[r²SCAN] InGaZnO4 with an amorphous structure, In atom (bonded to 5 O at 2.03 to 2.24 Å), defect-free, melt-quenched sample 3 (remark: such values missed their lab check, which had only other elements; a learned potential made the glass): C_Q (e²qQ/h) of ¹¹⁵In = -280 MHz, quadrupole asymmetry parameter η = 0.61